Simulation summary

In4GaScSb6 (Pmm2, orthorhombic) by vdW-DF (remark: doubtful: it includes the strain energy of another functional's geometry) -> formation enthalpy -0.17 eV per atom
PtAg2CuAl4 (P3m1, trigonal) by DFT-HSE06 (remark: doubtful: it includes the strain energy of another functional's geometry) -> formation enthalpy -0.37 eV per atom
W3Ir2Ni (P4/mmm, tetragonal) by DFT-HSE06 -> formation enthalpy -0.12 eV per atom
PtTi (R-3m, rhombohedral) by RPA@r2SCAN (remark: doubtful: it includes the strain energy of another functional's geometry) -> formation enthalpy -0.56 eV per atom